DFT results

Compound  System  Theory  Remark  Solution energy relative to bixbyite Y2O3 and monoclinic HfO2 [eV per Y]
m-Hf0.5Zr0.5O2 (001) slab in vacuum (P21/c, 6 cation layers)  Hf and Zr in alternate planes, 2×1 cell, bare, doped with 2 Y for Hf and 1 O vacancy per 53 Å² cell, dopants in the middle layers  LDA on r2SCAN+rVV10 geometries  not checked against measurements  0.471